r2SCAN+U run on Cu7Mn11O24 (space group C2/m) finished: volume magnetization μ0M = 0.96 T, degree of spin polarisation at the Fermi energy = 100 %
DFT (r2SCAN) run on L21 ErCu2In finished: electron occupation of the 5d subshell per erbium atom = 2.5, Er 5d-band center vs. EF (occupied states) = -2.43 eV, electron occupation of the 3d subshell per copper atom = 9.7, Cu 3d-band center vs. EF (occupied states) = -3.12 eV, electron occupation of the 5s subshell per indium atom = 1.1, In 5s-band center vs. EF (occupied states) = -6.23 eV
DFT (r2SCAN) run on Ca2Fe2N3 (space group C2/m) finished: elastic stiffness constant C11 = 197 GPa, elastic stiffness constant C12 = 67.4 GPa, elastic stiffness constant C13 = 63.9 GPa, elastic stiffness constant C22 = 186 GPa, elastic stiffness constant C23 = 80.7 GPa, elastic stiffness constant C33 = 226 GPa
r2SCAN+rVV10 run on Na3Y2PuSe6 (space group C2/m) finished: distance to the convex hull = 1 meV/atom, cohesive energy (E_coh) = 4.58 eV/atom, density = 5.22 g cm⁻³, energy of formation including the spin-orbit interaction = -1.909 eV/atom